First-principles data

A pair made of a Si dopant on an As site and a Si dopant on an As site (Si_As–Si_As) in GaAs (charge 0) was studied in r2SCAN meta-GGA (remark: such values missed their lab check, which had only other elements; the ground state's spin is unsure; one k-point can split like atoms by about 0.3 eV), where its Ga 2p binding energy shift relative to defect-free bulk in the initial-state approximation (single atom 1.5 Å from the defect centre) equals -0.61 eV, its initial-state Ga 2p core-level shift (CLS) in binding energy vs. pristine bulk, mean over 4 atoms 3.1 Å from the defect centre equals -0.50 eV and its initial-state Ga 2p core-level shift (CLS) in binding energy vs. pristine bulk, mean over 2 atoms 4.2 Å from the defect centre equals -0.29 eV.
Within r2SCAN meta-GGA, a pair made of a Li dopant on a Ga site and a S dopant on an O site (Li_Ga–S_O) in monoclinic Ga2O3 (charge 0, on the Ga site with 4 O at 1.84 to 1.87 Å and the O site with 3 Ga at 1.84 to 1.94 Å) (remark: such values missed their lab check, which had only other elements) is found to have a Ga 2p binding energy shift relative to defect-free bulk in the initial-state approximation (single atom 2.9 Å from the defect centre) of 0.24 eV, a Ga 2p binding energy shift relative to defect-free bulk in the initial-state approximation (single atom 3.0 Å from the defect centre) of -0.48 eV, a Ga 2p binding energy shift relative to defect-free bulk in the initial-state approximation (single atom 3.3 Å from the defect centre) of 0.38 eV, a Ga 2p binding energy shift relative to defect-free bulk in the initial-state approximation (single atom 3.4 Å from the defect centre) of 0.06 eV, an initial-state Ga 2p BE shift vs. pristine bulk (one atom at 3.5 Å from the defect center, lower-valued of 2 distinct environments there) of -0.26 eV and an initial-state Ga 2p core-level binding energy shift relative to the pristine crystal for an atom 3.5 Å from the defect center (higher value of 2 inequivalent site types at that distance) of 0.54 eV.